First-principles data

Calculations on Zn on In's site next to interstitial F in bixbyite In2O3 (Ia-3) (in its lowest form at each charge) with DFT (r2SCAN) (remark: the supercell may bias an open shell's anisotropy; not checked against measurements) yield a lowest eigenvalue of the elastic dipole tensor in charge state -1, with the Fermi level at the VBM (positive for lattice expansion) of -0.5 eV, an intermediate principal double-force moment of the defect (elastic dipole, positive = expansive), charge -1, Fermi level at the top of the valence band of 2.1 eV and a largest principal value of the elastic dipole tensor in charge state -1 with the Fermi level at the VBM (positive for lattice expansion) of 7.3 eV. With HSE06 ΔSCF on r2SCAN+rVV10 geometries, we obtain for a surface O atom (bonded to Hf, and to W of the adsorbate; 1.2 Å above the adsorbate-free surface's top heavy atom) beside reacted WCl6 (split into Cl5W (on Hf and O) and Cl (on Hf)) on clean m-HfO₂(1̄11) (coverage 0.76 per nm²) (remark: its lab check passed, but had no case like this; other products may be lower; less sure, as electrons probably drifted into a level that the hole pulls down) an O 1s BE (vs. E_vac of the adsorbate-free surface, one-point calibration to experiment) of 536.79 eV and an O 1s binding energy shift relative to the substrate peak of 1.31 eV.